With B2GP-PLYP-D3(BJ)//ωB97X-D3(BJ), we obtain for the MoBr2 + Cl⁻ channel of DEA to gaseous MoClBr2 (remark: not checked against measurements) a thermochemical threshold at 0 K of 0.47 eV.
With CCSD(T)//ωB97X-D3(BJ), we obtain for the gas-phase ion-pair formation e⁻ + AlOF2 → AlOF⁺ + F⁻ + e⁻ (remark: not checked against measurements) a thermochemical threshold at 0 K of 11.94 eV.
With B2GP-PLYP-D3(BJ)//ωB97X-D3(BJ), we obtain for the gas-phase dissociative ionization e⁻ + GeCl3(NEtMe) → GeCl2(NEtMe) + Cl⁺ + 2 e⁻ (remark: not checked against measurements) a thermochemical threshold at 0 K of 16.64 eV.
Calculations on the gas-phase EI fragmentation NbOF + e⁻ → [NbO]⁺ + F + 2e⁻ with ωB97M-V//ωB97X-D3(BJ) (remark: not checked against measurements) yield a thermochemical threshold at 0 K of 12.83 eV.
Calculations on the gas-phase ion-pair formation e⁻ + iPrOH → CH3CHOH⁺ + CH3⁻ + e⁻ (parent molecule: isopropanol) with B2GP-PLYP-D3(BJ)//ωB97X-D3(BJ) (remark: not checked against measurements) yield a thermochemical threshold at 0 K of 10.28 eV.
With r2SCAN-D4//ωB97X-D3(BJ), we obtain for the gas-phase dissociative electron attachment e⁻ + FeCpCl(CO)2 → FeCl(CO)2⁻ + Cp (remark: not checked against measurements; the double hybrid and the other functionals disagree) a thermochemical threshold at 0 K of 0.54 eV.
With r2SCAN-D4//ωB97X-D3(BJ), we obtain for the gas-phase dissociative electron attachment e⁻ + MoCp(allyl)(CO) → MoCp(CO)⁻ + allyl (remark: not checked against measurements; a ground state's spin is unsure) a thermochemical threshold at 0 K of 2.34 eV.
With ωB97M-V//ωB97X-D3(BJ), we obtain for the gas-phase dissociative electron attachment e⁻ + Ti(NMe2)(OH) → Ti(OH)⁻ + NMe2 (remark: not checked against measurements) a thermochemical threshold at 0 K of 2.74 eV.
Calculations on the gas-phase dissociative ionization e⁻ + GaHEt → GaH + C2H5⁺ + 2 e⁻ with B2GP-PLYP-D3(BJ)//ωB97X-D3(BJ) (remark: not checked against measurements) yield a thermochemical threshold at 0 K of 9.37 eV.
With r2SCAN-D4//ωB97X-D3(BJ), we obtain for e + MgI → Mg+ + I- + e (ion-pair production, gas phase) (remark: not checked against measurements) a thermochemical threshold at 0 K of 6.60 eV.
With B2GP-PLYP-D3(BJ)//ωB97X-D3(BJ), we obtain for the gas-phase dissociative ionization e⁻ + PH2(NMe2) → PH2 + NMe2⁺ + 2 e⁻ (remark: not checked against measurements; a ground state's spin is unsure; the ion is taken intact, though it has a lower isomer) a thermochemical threshold at 0 K of 11.57 eV.
With r2SCAN-D4//ωB97X-D3(BJ), we obtain for electron attachment to an isolated WCl4(NH2) molecule with dissociation into neutral WCl4 and the NH2⁻ anion (remark: not checked against measurements) a thermochemical threshold at 0 K of 2.58 eV.
Calculations on the gas-phase dissociative electron attachment e⁻ + PH2(OiPr) → PH(OiPr)⁻ + H with r2SCAN-D4//ωB97X-D3(BJ) (remark: not checked against measurements) yield a thermochemical threshold at 0 K of 2.39 eV.
Calculations on WOF2⁻ formation by electron attachment to gas-phase WO2F2 with loss of a neutral oxygen atom with r2SCAN-D4//ωB97X-D3(BJ) (remark: not checked against measurements) yield a thermochemical threshold at 0 K of 5.95 eV.
With B2GP-PLYP-D3(BJ)//ωB97X-D3(BJ), we obtain for the gas-phase dissociative ionization e⁻ + Hf(OtBu)3 → Hf(OtBu)2 + OtBu⁺ (rearranged) + 2 e⁻ (remark: not checked against measurements) a thermochemical threshold at 0 K of 10.86 eV.
With ωB97M-V//ωB97X-D3(BJ), we obtain for the gas-phase EI fragmentation pathway NiOCl + e⁻ → NiCl + O⁺ + 2e⁻ (remark: not checked against measurements; an electronic state is unsure) a thermochemical threshold at 0 K of 17.02 eV.
Calculations on the NbOCl + O⁻ channel of DEA to gaseous NbO2Cl with r2SCAN-D4//ωB97X-D3(BJ) (remark: not checked against measurements) yield a thermochemical threshold at 0 K of 5.34 eV.
Calculations on dissociative electron ionisation of isolated C2F5Cl (products: CF2Cl, CF3⁺, 2 e⁻) (parent molecule: chloropentafluoroethane) with ωB97M-V//ωB97X-D3(BJ) yield a thermochemical threshold at 0 K of 12.94 eV.
Calculations on the gas-phase dissociative electron attachment e⁻ + SiEtF2 → SiEtF + F⁻ with ωB97M-V//ωB97X-D3(BJ) (remark: not checked against measurements) yield a thermochemical threshold at 0 K of 1.71 eV.
Calculations on dissociative electron ionisation of isolated CoCl2(OH2) (products: CoCl2, H2O⁺, 2 e⁻) with CCSD(T)//ωB97X-D3(BJ) (remark: not checked against measurements) yield a thermochemical threshold at 0 K of 13.26 eV.
With r2SCAN-D4//ωB97X-D3(BJ), we obtain for the gas-phase DEA pathway of Co(CO)2(NO)(PH3) with Co(CO)2(NO)⁻ as the ionic fragment and PH3 as the neutral fragment (remark: not checked against measurements) a thermochemical threshold at 0 K of -0.47 eV.
With ωB97M-V//ωB97X-D3(BJ), we obtain for the gas-phase dissociative electron attachment e⁻ + ZnMe2(NHMe2) → ZnMe(NHMe2) + CH3⁻ (remark: not checked against measurements) a thermochemical threshold at 0 K of 3.15 eV.
With PBE0-D3(BJ)//ωB97X-D3(BJ), we obtain for the gas-phase ion-pair formation e⁻ + EtCpH → C7H9⁺ (SMILES C[CH]C1=CC=CC1) + H⁻ + e⁻ (parent molecule: 1-ethylcyclopentadiene) (remark: not checked against measurements) a thermochemical threshold at 0 K of 9.13 eV.
Calculations on the gas-phase EI fragmentation pathway CrOCl4 + e⁻ → CrOCl3 + Cl⁺ + 2e⁻ with B2GP-PLYP-D3(BJ)//ωB97X-D3(BJ) (remark: not checked against measurements; spin-contaminated) yield a thermochemical threshold at 0 K of 14.17 eV.
With r2SCAN-D4//ωB97X-D3(BJ), we obtain for the gas-phase ion-pair formation e⁻ + In(OiPr) → In⁺ + OiPr⁻ + e⁻ (remark: not checked against measurements) a thermochemical threshold at 0 K of 7.61 eV.
With ωB97M-V//ωB97X-D3(BJ), we obtain for GeF2(NH2)⁻ formation by electron attachment to gas-phase GeF3(NH2) with loss of a neutral fluorine atom (remark: not checked against measurements) a thermochemical threshold at 0 K of 2.46 eV.
Calculations on the gas-phase electron-impact ion-pair formation InOCl + e⁻ → InO⁺ (weakly bound complex) + Cl⁻ + e⁻ with CCSD(T)//ωB97X-D3(BJ) (remark: not checked against measurements) yield a thermochemical threshold at 0 K of 8.62 eV.
With PBE0-D3(BJ)//ωB97X-D3(BJ), we obtain for the gas-phase DEA pathway of GeF3(OH) with GeF3⁻ as the ionic fragment and OH as the neutral fragment (remark: not checked against measurements) a thermochemical threshold at 0 K of 0.58 eV.
With ωB97M-V//ωB97X-D3(BJ), we obtain for the gas-phase EI fragmentation GeH(OH)2 + e⁻ → [Ge(OH)2]⁺ + H + 2e⁻ (remark: not checked against measurements) a thermochemical threshold at 0 K of 10.72 eV.
With CCSD(T)//ωB97X-D3(BJ), we obtain for the gas-phase dissociative electron attachment e⁻ + NiCl2(C2H4) → NiCl(C2H4) + Cl⁻ (remark: not checked against measurements) a thermochemical threshold at 0 K of -1.02 eV.
With PBE0-D3(BJ)//ωB97X-D3(BJ), we obtain for the gas-phase dissociative ionization e⁻ + MoOF4 → MoF4 + O⁺ + 2 e⁻ (remark: not checked against measurements) a thermochemical threshold at 0 K of 19.46 eV.
With CCSD(T)//ωB97X-D3(BJ), we obtain for the electron-induced heterolytic cleavage IrFCl2 → IrFCl⁺ + Cl⁻ in the gas phase (remark: not checked against measurements) a thermochemical threshold at 0 K of 9.11 eV.